{"compound": "MoN", "space_group": "P63/mmc, #194", "system": "-0.8% biaxial strain in the (0001) plane", "method": "r²SCAN", "density of states N(E) averaged over approximately E_F ± 0.4 eV [states/eV per atom]": 0.378}
{"compound": "4H-SiC", "space_group": "P63mc", "system": "(10-10) surface, 10.7 Å film, hydrogen-capped", "method": "PBEsol+D3", "excess energy per unit surface area vs. the bulk and free H2 molecules [J/m²]": 0.088}
{"compound": "Zn2Sn3O8", "space_group": "P63mc", "system": "In substituting for Zn (6-fold site), 1 in 4", "method": "GGA-PBEsol", "energy of substitution [eV]": 0.02}
{"compound": "beta-Si3N4", "system": "(0001) facet, 7.3 Å slab", "method": "HSE06@PBE", "EA [eV]": 3.41, "experimental value": "Si3N4 (amorphous): electron affinity 2.1 eV"}
{"compound": "tetragonal scheelite BiVO4", "space_group": "I41/a", "system": "(001) surface, 5.8 Å film", "method": "r²SCAN", "EA [eV]": 4.60}
{"compound": "Sn2SSeTe2", "space_group": "P3m1, #156", "method": "SCAN", "density of states N(E) averaged over approximately E_F ± 0.4 eV [states/eV per atom]": 0.339}
{"compound": "W2MoPtTe8", "space_group": "Pm, #6", "method": "r2SCAN+D3(BJ)", "average bond length from Mo to its 8 closest atoms [Å]": 2.801, "average bond length from Pt to its 8 closest atoms [Å]": 2.817}
{"compound": "KYS2", "space_group": "R-3m, #166", "system": "(11-20) facet, 4.1 Å slab", "method": "PET-MAD-S 1.6 (machine-learned potential)", "surface formation energy [J/m²]": 0.61}
{"compound": "Mo5As4", "space_group": "I4/m", "method": "r²SCAN", "a [Å]": 9.628, "cell length c [Å]": 3.294, "experimental value": "a = 9.601, c = 3.278 Å (Ti5Te4 type)"}
{"compound": "HgGeSb2", "space_group": "R3m", "system": "(11-20) surface, 9.0 Å film", "method": "r²SCAN", "remark": "doubtful", "electron work function [eV]": 4.51}
{"compound": "In3AlSb2As2", "space_group": "Pmm2", "method": "GGA-PBE", "a [Å]": 4.435, "cell parameter along the b axis [Å]": 8.947, "cell length c [Å]": 6.307, "mass density [g/cm^3]": 5.074, "mean nearest-neighbour distance [Å]": 2.662, "average bond length from Sb to its 4 closest atoms [Å]": 2.793}
{"compound": "WSTe", "space_group": "R3m, #160", "system": "ultrathin sheet, number of layers: 1", "method": "rev-vdW-DF2", "remark": "doubtful", "EA [eV]": 4.62}
{"compound": "Ga4AlPAs4", "space_group": "Cm, #8", "system": "(010) facet, 4.0 Å slab", "method": "HSE06@PBE", "calculated VBM–CBM gap [eV]": 2.38}
{"compound": "SiGe", "space_group": "P3m1", "method": "HSE", "calculated VBM–CBM gap [eV]": 1.05, "experimental value": "Si0.5Ge0.5 (alloy, amorphous): optical gap 1.43 eV (film, hydrogenated a-Si,Ge:H, about 50 at.% Ge, magnetron sputtered, Tauc plot)"}
{"compound": "galena (PbS)", "space_group": "Fm-3m", "system": "(001) surface, 14.7 Å film", "method": "LDA", "valence band maximum below the vacuum level [eV]": 4.37, "experimental value": "PbS (Fm-3m): ionisation energy 5 eV (photoemission threshold)"}
{"compound": "orthorhombic ZnSiN2", "space_group": "Pna21, #33", "system": "(010) facet, 6.3 Å slab", "method": "GGA-PBE", "EA [eV]": 3.75}